Calculated properties

- amorphous Ga2O3, O atom (neighbours Ga at 1.89 Å (which has 3 O), Ga at 1.91 Å (5 O), Ga at 2.22 Å (5 O), Ga at 2.32 Å (5 O); 3.08 Å from the defect) at an O vacancy holding one H (charge 0; as H on metal; the missing O was bonded to 3 Ga; nearest metals Ga at 1.7 Å, Ga at 1.8 Å, Ga at 2.1 Å, Ga at 3.4 Å and Ga at 3.4 Å): HSE06 on r²SCAN geometries (remark: not checked against measurements; a learned potential made the glass; this form is never the stable one in HSE06) isotropic ¹⁷O hyperfine coupling -36.5 MHz, principal ¹⁷O hyperfine value (smallest in size) -22.4 MHz, principal ¹⁷O hyperfine value (middle in size) -22.5 MHz, principal ¹⁷O hyperfine value (largest in size) -64.7 MHz
- a-InGaZnO<sub>4</sub> model prepared by cooling at 3 K/ps, O atom (neighbours Ga at 1.91 Å (which has 5 O), Zn at 1.94 Å (3 O), In at 2.12 Å (5 O); 2.93 Å from the defect) at an O vacancy (charge +1; the missing O was bonded to 1 In, 1 Ga and 2 Zn; nearest metals Ga at 1.6 Å, In at 2.1 Å, Zn at 2.5 Å, Zn at 2.5 Å and Zn at 3.7 Å): HSE06 on r²SCAN geometries (remark: not checked against measurements; a learned potential made the glass; this form is never the stable one in HSE06) isotropic ¹⁷O hyperfine coupling -42.6 MHz, principal ¹⁷O hyperfine value (smallest in size) -29.5 MHz, principal ¹⁷O hyperfine value (middle in size) -30.2 MHz, principal ¹⁷O hyperfine value (largest in size) -68.1 MHz
- amorphous Ga-Zn oxide (Ga:Zn = 5:1), O atom (neighbours Ga at 1.88 Å (which has 4 O), Ga at 1.88 Å (4 O), Ga at 1.92 Å (3 O); 2.96 Å from the defect) at an O vacancy holding one H (charge 0; as H on metal; the missing O was bonded to 2 Ga and 1 Zn; nearest metals Ga at 1.6 Å, Ga at 1.8 Å, Zn at 2.2 Å, Ga at 2.9 Å and Ga at 3.1 Å): LAK on r²SCAN geometries (remark: not checked against measurements; a learned potential made the glass; it may ionize in a larger cell; this form is never the stable one in HSE06) isotropic ¹⁷O hyperfine coupling -62.8 MHz, principal ¹⁷O hyperfine value (smallest in size) -51.5 MHz, principal ¹⁷O hyperfine value (middle in size) -51.7 MHz, principal ¹⁷O hyperfine value (largest in size) -85.3 MHz
- amorphous In-Ga-Zn oxide (In:Ga:Zn = 1:3:6), O atom (neighbours Zn at 1.86 Å (which has 4 O), Zn at 1.89 Å (3 O), Zn at 1.90 Å (4 O); 2.72 Å from the defect) at an O vacancy holding one H (charge 0; as H on metal; the missing O was bonded to 4 Zn; nearest metals Zn at 2.0 Å, Zn at 2.0 Å, Zn at 2.0 Å, Zn at 2.2 Å and Zn at 3.2 Å): HSE06 on r²SCAN geometries (remark: not checked against measurements; a learned potential made the glass; it may ionize in a larger cell; this form is never the stable one in HSE06) isotropic ¹⁷O hyperfine coupling -35.6 MHz, principal ¹⁷O hyperfine value (smallest in size) -26.5 MHz, principal ¹⁷O hyperfine value (middle in size) -27.0 MHz, principal ¹⁷O hyperfine value (largest in size) -53.2 MHz
- a-InGaZnO (In:Ga:Zn = 1:3:2), O atom (neighbours Ga at 1.83 Å (which has 3 O), Ga at 1.86 Å (4 O), Zn at 1.94 Å (4 O); 3.04 Å from the defect) at an O vacancy (charge +1; the missing O was bonded to 3 Ga; nearest metals Ga at 1.9 Å, Ga at 1.9 Å, Ga at 2.1 Å, Ga at 3.5 Å and Ga at 3.6 Å): DFT-r2SCAN (remark: not checked against measurements; a learned potential made the glass; this form is never the stable one in HSE06) isotropic ¹⁷O hyperfine coupling -58.7 MHz, principal ¹⁷O hyperfine value (smallest in size) -47.9 MHz, principal ¹⁷O hyperfine value (middle in size) -48.7 MHz, principal ¹⁷O hyperfine value (largest in size) -79.4 MHz
- a-InGaZnO (In:Ga:Zn = 2:3:1), O atom (neighbours Ga at 1.86 Å (which has 4 O), Zn at 1.93 Å (4 O), In at 2.11 Å (4 O); 2.98 Å from the defect) at an O vacancy (charge +1; the missing O was bonded to 1 In and 2 Ga; nearest metals Ga at 1.8 Å, In at 1.9 Å, Ga at 2.8 Å, Ga at 3.2 Å and Ga at 3.6 Å): LAK on r²SCAN geometries (remark: not checked against measurements; a learned potential made the glass; this form is never the stable one in HSE06) isotropic ¹⁷O hyperfine coupling -49.5 MHz, principal ¹⁷O hyperfine value (smallest in size) -37.9 MHz, principal ¹⁷O hyperfine value (middle in size) -38.4 MHz, principal ¹⁷O hyperfine value (largest in size) -72.2 MHz
- a-InGaZnO (In:Ga:Zn = 1:1:2), O atom (neighbours Ga at 1.87 Å (which has 3 O), Zn at 1.90 Å (3 O), In at 2.11 Å (5 O); 2.89 Å from the defect) at an O vacancy (charge +1; the missing O was bonded to 2 In, 1 Ga and 1 Zn; nearest metals Ga at 1.9 Å, In at 2.1 Å, Zn at 2.5 Å, In at 2.7 Å and Ga at 3.0 Å): LAK on r²SCAN geometries (remark: not checked against measurements; a learned potential made the glass; this form is never the stable one in HSE06) isotropic ¹⁷O hyperfine coupling -52.6 MHz, principal ¹⁷O hyperfine value (smallest in size) -44.9 MHz, principal ¹⁷O hyperfine value (middle in size) -44.9 MHz, principal ¹⁷O hyperfine value (largest in size) -68.1 MHz
- amorphous Ga-Zn oxide (Ga:Zn = 1:2), O atom (neighbours Ga at 1.82 Å (which has 3 O), Zn at 1.96 Å (5 O), Zn at 2.04 Å (4 O); 3.03 Å from the defect) at an O vacancy (charge +1; the missing O was bonded to 1 Ga and 2 Zn; nearest metals Zn at 1.4 Å, Ga at 1.8 Å, Zn at 3.0 Å, Zn at 3.3 Å and Ga at 3.4 Å): DFT-r2SCAN (remark: not checked against measurements; a learned potential made the glass; this form is never the stable one in HSE06) isotropic ¹⁷O hyperfine coupling -35.5 MHz, principal ¹⁷O hyperfine value (smallest in size) -23.9 MHz, principal ¹⁷O hyperfine value (middle in size) -24.5 MHz, principal ¹⁷O hyperfine value (largest in size) -58.1 MHz
- amorphous InGaO_x (In/Ga = 1/5), O atom (neighbours Ga at 1.85 Å (which has 4 O), Ga at 1.87 Å (3 O), In at 2.14 Å (6 O); 2.6 Å from the defect) at an O vacancy (charge +1; the missing O was bonded to 3 Ga; nearest metals Ga at 1.5 Å, Ga at 2.4 Å, Ga at 2.7 Å, Ga at 2.8 Å and Ga at 3.1 Å): LAK on r²SCAN geometries (remark: not checked against measurements; a learned potential made the glass; it may ionize in a larger cell; this form is never the stable one in HSE06) isotropic ¹⁷O hyperfine coupling -120 MHz, principal ¹⁷O hyperfine value (smallest in size) -110 MHz, principal ¹⁷O hyperfine value (middle in size) -110 MHz, principal ¹⁷O hyperfine value (largest in size) -139 MHz
- amorphous In-Ga-Zn oxide (In:Ga:Zn = 4:1:1), O atom (neighbours In at 2.12 Å (which has 5 O), In at 2.13 Å (5 O), In at 2.23 Å (6 O), In at 2.62 Å (6 O); 3.22 Å from the defect) at an O vacancy (charge +1; the missing O was bonded to 4 In; nearest metals In at 2.2 Å, In at 2.2 Å, In at 2.3 Å, In at 2.7 Å and In at 3.8 Å): LAK on r²SCAN geometries (remark: not checked against measurements; a learned potential made the glass; it may ionize in a larger cell; this form is never the stable one in HSE06) isotropic ¹⁷O hyperfine coupling -51.5 MHz, principal ¹⁷O hyperfine value (smallest in size) -44.3 MHz, principal ¹⁷O hyperfine value (middle in size) -44.5 MHz, principal ¹⁷O hyperfine value (largest in size) -65.6 MHz
- amorphous GaZnO_x (Ga/Zn = 1/1), O atom (neighbours Ga at 1.93 Å (which has 3 O), Zn at 1.96 Å (3 O), Zn at 2.01 Å (4 O), Zn at 2.18 Å (6 O); 2.59 Å from the defect) at an O vacancy holding one H (charge 0; as H on metal; the missing O was bonded to 2 Ga and 2 Zn; nearest metals Ga at 1.8 Å, Ga at 1.8 Å, Zn at 2.3 Å, Zn at 2.3 Å and Zn at 3.5 Å): DFT-r2SCAN (remark: not checked against measurements; a learned potential made the glass; this form is never the stable one in HSE06) isotropic ¹⁷O hyperfine coupling -72.1 MHz, principal ¹⁷O hyperfine value (smallest in size) -60.0 MHz, principal ¹⁷O hyperfine value (middle in size) -60.6 MHz, principal ¹⁷O hyperfine value (largest in size) -95.8 MHz